## Cu3 Pt1 Sn4 (space group P2/m)
PET-OMat-S (machine-learned potential) results
bulk modulus: 85 GPa

## rhombohedral germanium monotelluride, -1.5% biaxial strain in the (0001) plane
DFT-PBEsol results
strain normal to the (0001) plane: 1.418 %

## Bi1 Sb2 Se3 (space group P3m1), on the lattice of BiSb2Te3
r2SCAN+rVV10 results
remark: doubtful
density of states within about 0.4 eV of the Fermi level: 0.119 states/eV per atom

## C1 Hf3 N2 (space group P3̄m1)
MACE-MPA-0 (machine-learned potential) results
volume: 11.9 Å³ per atom